Computed values

Crystal; Space group; Case; Functional; Formation energy [eV]
Ca3PdN; Pnma; neutral N-site vacancy, μ_N at the N-rich limit; r²SCAN; 2.20
BiIrO4; C2/c; neutral O vacancy, O-rich; r²SCAN; 2.43
Ag2CdSiTe4; I-4; neutral Si-site vacancy, μ_Si at the Si-rich limit; r2SCAN+rVV10; 2.24
copper tantalum telluride (Cu3TaTe4); P-43m; neutral Cu-site vacancy, μ_Cu at the Cu-rich limit; r2SCAN+rVV10; 0.97
ordered Cd0.5Zn0.5Se; P-4m2; neutral Se-site vacancy, μ_Se at the Se-rich limit; HSE; 3.05
MnCoAl5; Cmcm; neutral Mn vacancy, Mn-rich; r²SCAN; 1.43
CoZr6Cl15; Im-3m; neutral Cl-site vacancy, μ_Cl at the Cl-rich limit; r2SCAN+rVV10; 4.13
silver indium ditelluride (AgInTe2); I-42d; neutral Ag-site vacancy, μ_Ag at the Ag-rich limit; r2SCAN+rVV10; 0.43
dilithium metasilicate (Li2SiO3); Cmc21; neutral O-site vacancy, μ_O at the O-rich limit; r²SCAN; 6.11
In4SnSe8; I-4; neutral In-site vacancy, μ_In at the In-rich limit; r2SCAN+rVV10; 2.98
AlVO3; R-3; neutral vanadium-site vacancy, μ_V at the V-rich limit; r2SCAN+U; 4.19
Sc4AsSe4; I4/m; neutral Se vacancy, Se-rich; r²SCAN; 4.41
Hg2BeTe3; Cc; neutral Hg-site vacancy, μ_Hg at the Hg-rich limit; r2SCAN+rVV10; 1.18
HgRh2S4; Fd-3m; neutral Rh-site vacancy, μ_Rh at the Rh-rich limit; r²SCAN; 4.18
Ba4TiN4; P-1; neutral N-site vacancy, μ_N at the N-rich limit; r²SCAN; 2.55
VMoO3; R3c; neutral O-site vacancy, μ_O at the O-rich limit; r²SCAN; 5.50
La2SbTe3; P4/nmm; neutral Te-site vacancy, μ_Te at the Te-rich limit; r2SCAN+rVV10; 0.12
Cu2SnTeS2; Imm2; neutral Cu vacancy, Cu-rich; r²SCAN; 0.33
AgCuZnSnTe4; I-4; neutral Zn-site vacancy, μ_Zn at the Zn-rich limit; r²SCAN; 1.54
Mg4CdSe5; P3m1; neutral Se vacancy, Se-rich; r2SCAN+rVV10; 2.87
Sr5Nb5O17; Immm; neutral O-site vacancy, μ_O at the O-rich limit; r²SCAN; 5.79
Cu2Ga2TeS3; C2; neutral Te-site vacancy, μ_Te at the Te-rich limit; r2SCAN+rVV10; 2.26
Sc3CrO6; R-3; neutral O-site vacancy, μ_O at the O-rich limit; r²SCAN; 6.25
RuIr2; Immm; neutral Ir-site vacancy, μ_Ir at the Ir-rich limit; r²SCAN; 2.30
manganese(II) chromite (MnCr2O4); Fd-3m; neutral O-site vacancy, μ_O at the O-rich limit; r2SCAN+U; 5.65
monoclinic UFeGe; -; neutral Fe-site vacancy, μ_Fe at the Fe-rich limit; r²SCAN; 0.76
HgGa4Sb4Te; R3m; neutral Hg-site vacancy, μ_Hg at the Hg-rich limit; r2SCAN+rVV10; 0.60
Sr2PdZn; R3m; neutral Sr-site vacancy, μ_Sr at the Sr-rich limit; r2SCAN+rVV10; 2.06
Ag2BeGeSe4; I-4; neutral Ag vacancy, Ag-rich; r²SCAN; 0.68
CaBe2N2; I4/mcm; neutral N-site vacancy, μ_N at the N-rich limit; r²SCAN; 5.32
β-V2O(PO4); I41/amd; neutral O-site vacancy, μ_O at the O-rich limit; r²SCAN; 5.04
RbInTe2; I4/mcm; neutral In-site vacancy, μ_In at the In-rich limit; r²SCAN; 3.38